Cd1 O6 Y2 Zr1 (#14) | MACE-MPA-0+D3(BJ) (machine-learned potential) | mean atomic volume: 14 A^3/atom
selenium (Se) (#152) | PET-MAD-S 1.6+D3(BJ) (machine-learned potential) (remark: doubtful: it relaxed to a cell whose proportions differ from the given one's by over 8%) | lowest zone-center optical phonon frequency (negative if imaginary): 94.50 cm-1